DFT results

Within r2SCAN ΔSCF on r2SCAN+rVV10 geometries, an F atom (in a molecule with no bond to the surface; bonded to H; accepting 2 H bonds from O, donating an H bond to O) of intact adsorbed HF on hydroxylated α-Al<sub>2</sub>O<sub>3</sub>(0001) slab carrying 15.3 bridging OH groups per square nanometer of surface (areal coverage of 0.73 per square nanometer) (remark: not checked against measurements) is found to have an E<sub>B</sub>(F 1s) − E<sub>B</sub>(F 1s, F bonded to H in HF gas) of -4.56 eV, a F 1s CLS in the initial-state approximation, relative to F bonded to H in isolated HF molecules of -2.11 eV and a final-state effect on the F 1s core-electron binding energy shift from F bonded to H in gaseous HF of -2.45 eV.
An F atom (bonded to Ir of the surface; one of 2 alike) of reacted SF4 (split into F2OS (with O from the slab, on Ir) and 2 × F (on Ir)) on Ir(111) surface with a 1/4 ML (2×2) oxygen overlayer in fcc hollow sites (areal coverage of 0.98 per square nanometer) was studied in RPBE ΔSCF on r2SCAN+rVV10 geometries (remark: not checked against measurements; other products may be lower), where its ΔE<sub>B</sub>(F 1s) + Φ(adsorbate-free surface), relative to the average over 4 F bonded to S in gaseous SF<sub>4</sub> equals -6.29 eV.
Within PBEsol ΔSCF on r2SCAN+rVV10 geometries, an F atom (bonded to 2 Ga of the surface) of reacted NF3 (split into N2 (with N from the slab, on Ga) and 3 × F (on Ga)) on clean GaN(10-10) surface (areal coverage of 1.01 per square nanometer) (remark: not checked against measurements; other products may be lower) is found to have an E<sub>B</sub>(F 1s) − E<sub>B</sub>(F 1s, F bonded to N in NF<sub>3</sub> gas) of -4.27 eV.
Within PBEsol ΔSCF on r2SCAN+rVV10 geometries, an F atom (bonded to Si of the surface) of reacted SF4 (split into CH3F3S (with CH3 from the slab, with no bond to the surface) and F (on Si)) on silylated SiO<sub>2</sub> (α-cristobalite, (101) face) with 2.4 –OSi(CH₃)₃ and 2.4 residual OH per nm² (areal coverage of 0.61 per square nanometer) (remark: not checked against measurements; one of several forms of this termination; other products may be lower) is found to have an E<sub>B</sub>(F 1s) minus mean E<sub>B</sub> of the 4 F bonded to S in gaseous SF<sub>4</sub> of -2.88 eV.
Within HSE06 ΔSCF on r2SCAN+rVV10 geometries, an F atom (bonded to C, and to Hf of the surface) of intact adsorbed CH2F2 on amorphous HfO2 with 6.7 OH per nm² (coverage 0.84 per nm²) (remark: not checked against measurements; one small patch, and a learned potential made the glass) is found to have an E<sub>B</sub>(F 1s) − E<sub>B</sub>(F 1s, F bonded to C in CH<sub>2</sub>F<sub>2</sub> gas) of -1.02 eV.
An F atom (bonded to 3 La of the surface) of reacted F2 (split into 2 × F (on La)) on hydroxylated hexagonal La2O3(0001), with 10.0 OH per nm² (coverage 0.83 per nm²) was studied in PBEsol ΔSCF on r2SCAN+rVV10 geometries (remark: not checked against measurements; one of several forms of this termination; the surface is metastable, as it has a lower form; other products may be lower; a little less sure, as it converged slowly), where its F 1s core-electron binding energy shift (ΔCEBE) relative to F bound to F in an isolated F<sub>2</sub> molecule equals -9.35 eV.
An F atom (bonded to Si; one of 2 alike) of intact adsorbed SiF2 on clean NiSi(010) slab (Miller indices referred to the Pnma cell with b shortest) (areal coverage of 0.89 per square nanometer) was studied in RPBE ΔSCF on r2SCAN+rVV10 geometries (remark: not checked against measurements; the thin slab distorts; the surface is metastable, as it has a lower form; at best metastable, as a reacted form is lower), where its ΔBE(F 1s) vs. F bonded to Si in SiF<sub>2</sub>(g) (adsorbate-free surface work function Φ added) equals -2.95 eV.
F on C's site next to Si on C's site in 4H-SiC (space group P63mc) (4H polytype, charge -1, on the C site with 4 Si at 1.89 Å, atom: F with 1 Si at 1.60 Å, part of the defect) was studied in HSE06 ΔSCF on r2SCAN geometries (remark: such values missed their lab check, which had only other elements), where its F 1s binding energy minus that of fluorine substituting for carbon in charge state +1 equals -2.04 eV.